Q: What does HSE06 hybrid DFT give for β-silver metavanadate in Cm, #8?
A: The calculated E_gap is 2.8 eV.

Q: What does r2SCAN meta-GGA give for Co2FeAl in Fm-3m, #225?
A: The atomic volume is 11 A^3/atom.

Q: What does r2SCAN meta-GGA give for the (010) surface of Sc6Ni5Ru in Cmmm (remark: on (010), next to Sc, at a higher saddle than the lowest, with the bond at 1.48 Å)?
A: The r2SCAN saddle-point energy for H2S dissociation is -0.432 eV.

Task: estimate the vdW-DF-cx result for ErMn2Ge2 in I4/mmm.
Answer: calculated density 8.78 g/cc, ΔE vs. competing phases -24 meV per atom and DOS at EF 0.50 per eV per atom

Task: estimate the r2SCAN meta-GGA result for the (310) surface of Ta5Ni in C2/m (no spin).
Answer: surface energy γ 2.5 J m-2

Task: estimate the r2SCAN meta-GGA result for Pd3Te4 in C2/m, #12.
Answer: atomic volume 24 A^3/atom

Q: What does r2SCAN meta-GGA give for Sc3GeTe2 in Fddd?
A: The K0 is 70 GPa.

Task: estimate the HSE06 hybrid DFT result for spinel Y2MgS4 in Fd-3m, #227.
Answer: E_f -2.1 eV/atom

Task: estimate the r2SCAN+rVV10 result for the cubic SZO(100) surface.
Answer: surface energy γ 1.4 J m-2

Task: estimate the HSE06+MBD-FI result for Nb3Se2 in I4/mmm, #139 (scheme: MBD-FI, parts: layers).
Answer: HSE06+MBD-FI exfoliation energy 34.5 meV/Å^2

Task: estimate the HSE06 hybrid DFT result for In2Te2S in Imm2.
Answer: calculated minimum direct band gap 1.87 eV and calculated energy gap including spin-orbit interaction 1.67 eV

Q: What does HSE06 hybrid DFT give for Ba7La16Cu4CoPt4O40 in P1 (remark: the magnetic order is undecided)?
A: The magnetic moment per atom is 0.0 μ_B/atom.

Task: estimate the r2SCAN+rVV10 result for the (110) surface of Hg8Zn3MoTe12 in P1.
Answer: surface energy γ 0.3 J m-2

Q: What does r2SCAN meta-GGA give for Bi2S6O21 in P-1, #2?
A: The modulus of rigidity is 18 GPa and the modulus of elasticity in tension is 45 GPa.

Q: What does r2SCAN meta-GGA give for the (010) surface of ZrGeSi in Cmcm?
A: The electron work function is 4.2 eV.

Task: estimate the r2SCAN meta-GGA result for a Co interstitial defect (Co_i) in V4GaC3 in P63/mmc, #194.
Answer: interstitial cobalt binding energy -2.22 eV, excess volume of the cell with one added Co atom over the pristine cell 9.3 Å³ and change in total magnetic moment of the cell on adding one Co atom 0.49 μB